[PBE0-D3(BJ)/SMD//B3LYP-D4 with no outer waters] the aqueous half-reaction [TiCl(OH)3(H2O)2] + H⁺ + e⁻ ⇌ [TiCl(OH)2(H2O)3] (remark: the same calculation in ωB97M-V/SMD missed its lab check; the method's mean absolute error on like measurements is 0.38 V): standard reduction potential vs. SHE = -0.28 V
[ωB97M-V/SMD//B3LYP-D4 with 12 explicit outer waters] aqueous half-reaction [TiF2(OH)2(H2O)2] + H⁺ + e⁻ ⇌ [TiF2(OH)(H2O)3] (remark: the method's mean absolute error on like measurements is 0.19 V): standard reduction potential vs. SHE = 0.04 V
[r2SCAN-D4/SMD//B3LYP-D4 with no outer waters and a literature proton hydration energy] 2+/1+ couple [Cu(C10H8N2)(H2O)4]²⁺/[Cu(C10H8N2)(H2O)2]⁺ in water, with 2 H2O released, ligand, in any protonation state: 2,2′-bipyridine (remark: the same calculation in ωB97M-V/SMD missed its lab check; the method's mean absolute error on like measurements is 0.26 V): standard reduction potential vs. SHE = 0.13 V
[PBE0-D3(BJ)/SMD//B3LYP-D4 with 12 explicit outer waters] aqueous [Cu(C3H6NO2)(H2O)4]⁺ + e⁻ → [Cu(C3H6NO2)(H2O)] + 3 H2O, ligand, in any protonation state: β-alaninate (remark: the method's mean absolute error on like measurements is 0.19 V): standard reduction potential vs. SHE = 0.15 V
[r2SCAN-D4/SMD//B3LYP-D4 with 12 explicit outer waters] electrode reaction [TiOF(H2O)4]⁺ + H⁺ + e⁻ ⇄ [TiF(OH)(H2O)4]⁺ in aqueous media (remark: the method's mean absolute error on like measurements is 0.30 V): standard reduction potential vs. SHE = -0.37 V
[r2SCAN-D4/SMD//B3LYP-D4 with 12 explicit outer waters] [Ni(NH3)(H2O)5]³⁺/[Ni(NH3)(H2O)5]²⁺ redox couple in water (remark: the method's mean absolute error on like measurements is 0.30 V): standard reduction potential vs. SHE = 1.83 V
[r2SCAN-D4/SMD//B3LYP-D4 with 12 explicit outer waters] aqueous half-reaction [GeF2(OH)4]²⁻ + 2 H⁺ + 2 e⁻ → [GeOF2]²⁻ + 3 H2O (remark: the method's mean absolute error on like measurements is 0.30 V): standard reduction potential vs. SHE = -0.43 V
[ωB97M-V/SMD//B3LYP-D4 with no outer waters] one-electron reduction of aqueous [VOF3(H2O)]⁻, with uptake of H2O and one H⁺, to [VF3(OH)(H2O)2]⁻ (remark: this method missed its lab check; the method's mean absolute error on like measurements is 0.49 V): standard reduction potential vs. SHE = 0.24 V
[LC-ωPBE-D3(BJ)/SMD//B3LYP-D4 with no outer waters] aqueous half-reaction [TiOCl4]²⁻ + H2O + H⁺ + e⁻ ⇌ [TiCl4(OH)(H2O)]²⁻ (remark: the same calculation in ωB97M-V/SMD missed its lab check; the method's mean absolute error on like measurements is 0.44 V): standard reduction potential vs. SHE = 0.00 V
[r2SCAN-D4/SMD//B3LYP-D4 with no outer waters] electrode reaction [Sn(C6H5O7)(OH)2(H2O)]⁻ + 2 H⁺ + 2 e⁻ = [Sn(C6H5O7)(H2O)]⁻ + 2 H2O in water, ligand, in any protonation state: citrate (remark: the same calculation in ωB97M-V/SMD missed its lab check; the method's mean absolute error on like measurements is 0.26 V): standard reduction potential vs. SHE = 0.17 V
[r2SCAN-D4/SMD//B3LYP-D4 with 12 explicit outer waters] electrode reaction [GeF3(OH)2]⁻ + 2 H⁺ + 2 e⁻ = [GeF3]⁻ + 2 H2O in water (remark: the method's mean absolute error on like measurements is 0.30 V): standard reduction potential vs. SHE = -0.25 V
[PBE0-D3(BJ)/SMD//B3LYP-D4 with no outer waters and a literature proton hydration energy] aqueous half-reaction [Cu(NH3)5(H2O)]³⁺ + e⁻ ⇌ [Cu(NH3)5]²⁺ + H2O (remark: the same calculation in ωB97M-V/SMD missed its lab check; the method's mean absolute error on like measurements is 0.38 V): standard reduction potential vs. SHE = 2.21 V
[ωB97M-V/SMD//B3LYP-D4 with no outer waters and a literature proton hydration energy] the aqueous half-reaction [WOCl(OH)3(H2O)]⁻ + e⁻ ⇌ [WCl(OH)5]²⁻ (remark: this method missed its lab check; the method's mean absolute error on like measurements is 0.49 V): standard reduction potential vs. SHE = -1.39 V
[r2SCAN-D4/SMD//B3LYP-D4 with 12 explicit outer waters] the aqueous half-reaction [Cu(H2PO4)2(H2O)3] + e⁻ ⇌ [Cu(H2PO4)2(H2O)]⁻ + 2 H2O, ligand, in any protonation state: phosphate (remark: the method's mean absolute error on like measurements is 0.30 V): standard reduction potential vs. SHE = -0.33 V
[PBE0-D3(BJ)/SMD//B3LYP-D4 with 12 explicit outer waters] the aqueous half-reaction [WO3F(OH)]²⁻ + H2O + e⁻ ⇌ [WO2F(OH)3]³⁻ (remark: the method's mean absolute error on like measurements is 0.19 V): standard reduction potential vs. SHE = -1.63 V
[PBE0-D3(BJ)/SMD//B3LYP-D4 with 12 explicit outer waters] aqueous half-reaction [TiOF2(OH)2]²⁻ + H2O + H⁺ + e⁻ ⇌ [TiF2(OH)3(H2O)]²⁻ (remark: the method's mean absolute error on like measurements is 0.19 V): standard reduction potential vs. SHE = -0.68 V
[LC-ωPBE-D3(BJ)/SMD//B3LYP-D4 with no outer waters] half-reaction [GeCl2(OH)2(H2O)](aq) + 2 H⁺(aq) + 2 e⁻ ⇌ [GeCl2(H2O)](aq) + 2 H2O (remark: the same calculation in ωB97M-V/SMD missed its lab check; the method's mean absolute error on like measurements is 0.44 V): standard reduction potential vs. SHE = -0.10 V
[ωB97M-V/SMD//B3LYP-D4 with no outer waters and a literature proton hydration energy] the aqueous half-reaction [Cu(C9H6NO)(H2O)4]⁺ + e⁻ ⇌ [Cu(C9H6NO)(H2O)] + 3 H2O, ligand, in any protonation state: 8-hydroxyquinolinate (remark: this method missed its lab check; the method's mean absolute error on like measurements is 0.49 V): standard reduction potential vs. SHE = 0.24 V
[LC-ωPBE-D3(BJ)/SMD//B3LYP-D4 with no outer waters and a literature proton hydration energy] aqueous [Cu(C3H5O3)(H2O)4]⁺ + e⁻ → [Cu(C3H5O3)(H2O)2] + 2 H2O, ligand, in any protonation state: L-lactate (remark: the same calculation in ωB97M-V/SMD missed its lab check; the method's mean absolute error on like measurements is 0.44 V): standard reduction potential vs. SHE = 0.60 V
[ωB97M-V/SMD//B3LYP-D4 with 12 explicit outer waters plus a DLPNO-CCSD(T) correction found without them] aqueous half-reaction [TeOF5(OH)]²⁻ + 2 H⁺ + 2 e⁻ → [TeF5(OH)]²⁻ + H2O (remark: the method's mean absolute error on like measurements is 0.08 V): standard reduction potential vs. SHE = 1.29 V
[ωB97M-V/C-PCM//B3LYP-D4 with no outer waters] one-electron reduction of aqueous [VO2F(OH)]⁻, with uptake of H2O and one H⁺, to [VOF(OH)2(H2O)]⁻ (remark: the same calculation in ωB97M-V/SMD missed its lab check): standard reduction potential vs. SHE = 0.39 V
[ωB97M-V/C-PCM//B3LYP-D4 with no outer waters and a literature proton hydration energy] aqueous half-reaction [Ru(NH3)2(H2O)4]⁴⁺ + e⁻ ⇌ [Ru(NH3)2(H2O)4]³⁺ (remark: the same calculation in ωB97M-V/SMD missed its lab check): standard reduction potential vs. SHE = 3.76 V
[r2SCAN-D4/SMD//B3LYP-D4 with 12 explicit outer waters] [WOF4(H2O)]/[WOF4(H2O)]⁻ redox pair in water (remark: the method's mean absolute error on like measurements is 0.30 V): standard reduction potential vs. SHE = -0.20 V